Calculated properties

tetragonal ordered Ga<sub>0.8</sub>Al<sub>0.2</sub>As(100) slab [I-4], slab thickness = 9.1 Å; DFT-PBE; conduction band minimum below the vacuum level 3.60 eV